First-principles data

compound; symmetry; system; theory; remark; result
tetragonal Ni2PdFe2(100) surface; P4/mbm; 13.5 Å thick; TASK; -; "density of states within about 0.2 eV of the Fermi level 0.485 states/eV per atom; spin polarisation near the Fermi level -52.18 %; largest spin moment on one atom 3.371 μB"
WMoVSe6; Cm; sheet, 1 layer; r²SCAN+D3(BJ); -; electron affinity 5.2 eV
triclinic Bi2Y6Sb3Te; P-1; indium-on-antimony substitution (site 1 of 2), 1/9 substitution; HSE06 hybrid DFT; -; substitution energy 2.3 eV
tetragonal Ti5Se4(001) surface; I4/m; 6.9 Å thick; DFT (PBEsol); -; density of states within about 0.2 eV of the Fermi level 1.144 states/eV per atom
tetragonal Ga5RuHf; P4/mmm; titanium-on-hafnium substitution, 1/4 substitution; DFT (PBEsol); -; substitution energy 0.3 eV
L12 Cu3Ag; Pm-3m; -; MACE-MPA-0 (machine-learned potential); -; "shear modulus (Hill average) 42.28 GPa; Young's modulus (Hill average) 113.2 GPa; elastic constant C11 146.6 GPa; elastic constant C12 102.9 GPa; elastic constant C44 65.66 GPa; Poisson's ratio (Hill average) 0.339"
monoclinic Zn2Hg3CdTe6; Pm; neutral mercury vacancy defect (site 2 of 3), 24-atom cell, μi = μi(pure element); DFT (PBEsol); -; defect formation energy 1.5 eV
rhombohedral NbCaO3(11-20) surface; R3c; 5.6 Å thick; HISS; doubtful: it includes the strain energy of another functional's geometry; surface energy 1.2 J/m2
rhombohedral Sn3TeSe8; R-3m; atomically thin sheet, 2-layer; PBEsol+D3; -; ionization energy 5.5 eV
tetragonal AlCu3Ti4; P4mm; niobium-on-titanium substitution (site 2 of 4), 1/16 substitution; HSE06 hybrid DFT; -; substitution energy 0.4 eV
triclinic HgTeCl; P-1; atomically thin sheet, 1 ML; rVV10; -; mean electron mass 0.26 m_e
L21 InCu2Gd(110) surface; -; 9.3 Å thick; HSE06 hybrid DFT; -; calculated band gap 0.0 eV
tetragonal CrRb2H5; P4/mmm; -; r²SCAN+rVV10; not the ground state; largest spin moment on one atom 2.350 μB
orthorhombic Al2Zn2Fe3Mn; Fmmm; -; r2SCAN meta-GGA; -; "density of states within about 0.4 eV of the Fermi level 0.463 states/eV per atom; spin polarisation near the Fermi level -32.84 %; shear modulus (Hill average) 61.63 GPa; Young's modulus (Hill average) 159.1 GPa; largest spin moment on one atom 3.328 μB; energy of mixing from Fe2ZnAl and Mn2ZnAl in the P4/mmm structure -9.568 meV/atom"
AgBaSb; -; (100) slab, thickness ≈ 7 Å, indices referred to the ordered cell, Li substituted for the outermost Ag; DFT (PBEsol); -; calculated band gap 0.0 eV
orthorhombic Rh2PtCdO6; Cmmm; nitrogen-on-oxygen substitution (2-fold site), 1/24 substitution; HSE06 hybrid DFT; -; substitution energy 2.8 eV
Ta3PbS6; P63/mcm; -; AM05; -; density of states within about 0.4 eV of the Fermi level 0.310 states/eV per atom
tetragonal AgPt2; I4/mmm; palladium-on-platinum substitution, 1/18 substitution; optPBE-vdW; -; density of states within about 0.4 eV of the Fermi level 1.107 states/eV per atom
orthorhombic IrNb8; Fmmm; neutral niobium-on-iridium antisite defect, supercell of 36 atoms; HSE06 hybrid DFT; -; density of states within about 0.4 eV of the Fermi level 0.850 states/eV per atom
tetragonal PdRh2La2(100) surface; P4/mbm; 11.0 Å thick; r2SCAN meta-GGA; -; work function 3.0 eV
cubic Ru4Ca3Ge4; I-43m; neutral germanium-on-calcium antisite defect, 44-atom cell, μi = μi(pure element); N12; doubtful: it includes the strain energy of another functional's geometry; defect formation energy 1.9 eV
MgZnS2; Pnma; (010) surface, 3.7 Å film; DFT (PBEsol); doubtful: the cells may differ in a second way, such as a distortion that only some of them made, so their differences needn't come from the stated change; surface energy 0.5 J/m2
Ni3Ti-type Pt3Ti; -; cadmium-on-platinum substitution (site 1 of 2), 1/24 substitution; DFT (PBEsol); -; substitution energy 1.3 eV
rhombohedral GaFe6; R-3m; -; MACE-MPA-0 (machine-learned potential); -; volume 12 Å³/atom
Ti4SnSiN2; P-6m2; -; optPBE-vdW; -; density of states within about 0.4 eV of the Fermi level 0.591 states/eV per atom
B2 RhAl; Pm-3m; Sb substituting for Al, 1 in 16; DFT (PBEsol); -; density of states within about 0.4 eV of the Fermi level 0.475 states/eV per atom
orthorhombic Al4Ni2ScCa; Amm2; sodium-on-calcium substitution, 1/4 substitution; r2SCAN meta-GGA; -; substitution energy 1.2 eV
tetragonal Al2CuCo3; P4mm; neutral aluminum vacancy defect (next to 4 Al, 6 Co and 4 Cu), supercell of 24 atoms; AM05; doubtful; net spin moment of the cell 10.08 μB
Sc4CoPd2Zn; R-3m; neutral Pd vacancy, 32-atom cell; AM05; -; density of states within about 0.4 eV of the Fermi level 0.709 states/eV per atom
trigonal Pt2La2SbP; P3m1; neutral antimony vacancy defect, supercell of 24 atoms; r²SCAN+SOC; -; density of states within about 0.4 eV of the Fermi level 0.448 states/eV per atom
tetragonal Zn3AuAgRh; I4/mmm; -; r2SCAN meta-GGA; -; energy of formation -0.3 eV/atom
trigonal W2Nb3Ta3C4; P3m1; neutral tantalum vacancy defect (site 2 of 3), supercell of 48 atoms; HSE03; -; density of states within about 0.4 eV of the Fermi level 0.358 states/eV per atom